Computed values

| formula | case | theory | remark | result |
|---|---|---|---|---|
| InGaZnO<sub>4</sub> (IGZO) | O PKA, layered, ordered Ga/Zn sites, lattice constants b < a < c, 2 Ga + 2 Zn neighbours, 182 atoms, T = 0 K, PKA direction [0.39 -1 -0.17], 62° from the nearest bond direction, impact parameter 0.5 Å on the O atom 4.2 Å along the path, single run with E<sub>PKA</sub> = 14.3 eV | r²SCAN molecular dynamics | may be off, as a trajectory didn't conserve energy well | distance between the recoiling atom and its original site 27.69 fs into the recoil 2.60 angstrom; distance between the recoiling atom and its original site 42.12 fs into the recoil 2.94 angstrom; distance between the recoiling atom and its original site 62.43 fs into the recoil 3.11 angstrom; distance between the recoiling atom and its original site 95.45 fs into the recoil 3.78 angstrom; distance between the recoiling atom and its original site 140.16 fs into the recoil 3.92 angstrom; distance between the recoiling atom and its original site 207.65 fs into the recoil 3.58 angstrom |
| Sb<sub>2</sub>Te<sub>3</sub> (antimony telluride) | Sb PKA, tetradymite-type (R-3m), 6-fold Te coordination of the PKA, 140 atoms, 0 K, r2SCAN+rVV10 lattice constants, PKA launched ~3° from the reversed direction of one bond, 3° from the nearest PKA→neighbour bond vector, polar angle 127° from c, passing 0.2 Å from the Te atom 3.2 Å along its path, one run with E<sub>PKA</sub> = 22.6 eV | r²SCAN molecular dynamics | - | distance between the recoiling atom and its original site 77.58 fs into the recoil 1.41 angstrom; distance between the recoiling atom and its original site 113.13 fs into the recoil 1.16 angstrom; distance between the recoiling atom and its original site 173.32 fs into the recoil 0.67 angstrom; distance between the recoiling atom and its original site 257.43 fs into the recoil 0.10 angstrom; distance between the recoiling atom and its original site 384.93 fs into the recoil 0.34 angstrom; distance between the recoiling atom and its original site 579.93 fs into the recoil 0.50 angstrom |
| MoS<sub>2</sub> (molybdenum disulfide) | Mo PKA, 2H, 6-fold S-coordinated, 150 atoms at 0 K, r2SCAN+rVV10 cell, knock-on direction ~3° off [10-10], 65° off a bond direction, 1.4 Å miss distance to the Mo atom 2.8 Å downstream, E<sub>PKA</sub> = 51.4 eV, one trajectory | r²SCAN molecular dynamics | - | distance between the recoiling atom and its original site 763.47 fs into the recoil 4.74 angstrom; distance between the recoiling atom and its original site 1144.77 fs into the recoil 4.03 angstrom |
| Si<sub>2</sub>N<sub>2</sub>O (disilicon dinitride oxide) | Si PKA, sinoite structure (c < b < a), 3 N and 1 O neighbours, 200-atom cell, 0 K, knock-on about 3° from [-100], 15° from a bonded-neighbour direction, line of flight 0.2 Å from the Si atom 3.1 Å ahead, one 27.1 eV recoil event | r²SCAN molecular dynamics | - | distance between the recoiling atom and its original site 36.25 fs into the recoil 1.16 angstrom; distance between the recoiling atom and its original site 55.55 fs into the recoil 1.03 angstrom; distance between the recoiling atom and its original site 82.85 fs into the recoil 0.40 angstrom; distance between the recoiling atom and its original site 124.16 fs into the recoil 0.62 angstrom; distance between the recoiling atom and its original site 185.35 fs into the recoil 1.01 angstrom; distance between the recoiling atom and its original site 276.58 fs into the recoil 0.24 angstrom |
| WS<sub>2</sub> (tungsten disulfide) | W PKA, 2H polytype, 6-fold S-coordinated, 150-atom supercell at 0 K, r2SCAN+rVV10 lattice constants, recoil along [-0.32 1 -0.68 -0.47], 16° from the nearest bond direction, impact parameter 0.7 Å to the S atom 2.3 Å ahead, single trajectory at a 18.8 eV recoil | r²SCAN molecular dynamics | - | distance between the recoiling atom and its original site 92.91 fs into the recoil 2.50 angstrom; distance between the recoiling atom and its original site 139.53 fs into the recoil 3.00 angstrom; distance between the recoiling atom and its original site 213.15 fs into the recoil 3.34 angstrom; distance between the recoiling atom and its original site 314.17 fs into the recoil 3.36 angstrom; distance between the recoiling atom and its original site 473.04 fs into the recoil 2.82 angstrom; distance between the recoiling atom and its original site 706.6 fs into the recoil 3.07 angstrom |
| Si<sub>3</sub>N<sub>4</sub> (silicon nitride) | N PKA, β-Si<sub>3</sub>N<sub>4</sub>, site on a C<sub>3</sub> axis, CN = 3 (Si), 182-atom cell, T = 0 K, E<sub>PKA</sub> = 46.9 eV, initial velocity ≈3° off [10-10], 6° from a PKA→neighbor bond, impact parameter b = 0.2 Å to Si at 1.7 Å along the path, one MD run | r²SCAN molecular dynamics | - | distance between the recoiling atom and its original site 2.66 fs into the recoil 0.64 angstrom; distance between the recoiling atom and its original site 3.6 fs into the recoil 0.79 angstrom; distance between the recoiling atom and its original site 5.36 fs into the recoil 0.85 angstrom; distance between the recoiling atom and its original site 8.2 fs into the recoil 0.68 angstrom; distance between the recoiling atom and its original site 12.1 fs into the recoil 0.57 angstrom; distance between the recoiling atom and its original site 17.09 fs into the recoil 0.58 angstrom |
| AlF<sub>3</sub> (aluminum fluoride) | Al PKA, α-AlF<sub>3</sub>, coordination 6 (F), 176-atom cell at 0 K, knock-on direction ≈3° from [0001] and 52° from the nearest bonded neighbour, miss distance 1.4 Å to the F atom 1.1 Å ahead, single run with 9.09 eV recoil energy | r²SCAN molecular dynamics | - | distance between the recoiling atom and its original site 4.09 fs into the recoil 0.32 angstrom; distance between the recoiling atom and its original site 5.49 fs into the recoil 0.42 angstrom; distance between the recoiling atom and its original site 8.33 fs into the recoil 0.61 angstrom; distance between the recoiling atom and its original site 11.43 fs into the recoil 0.78 angstrom; distance between the recoiling atom and its original site 17.04 fs into the recoil 1.02 angstrom; distance between the recoiling atom and its original site 24.65 fs into the recoil 1.23 angstrom |